DFT results

1. 4H-silicon carbide, substitutional Co on the Si site, 4H polytype, charge -2, spin 3/2, on the hexagonal site of Si, about C3v symmetry: DD-PBE0 on HSE06 geometries total carbon spin population 0.42 electrons, total cobalt spin population 2.36 electrons, total silicon spin population 0.22 electrons